Compound & Space group & System & Method & Remark & Total magnetic moment per atom [μB/atom] \\
\hline
Sb$_{4}$MnSe$_{8}$ & R$\bar{3}$m, No. 166 & +2.4% (0001) biaxial strain, out-of-plane dimension fixed & hybrid DFT (HSE06) & doubtful: the run may have ended in a false, metastable or unconverged electronic or spin state & 0.25 \\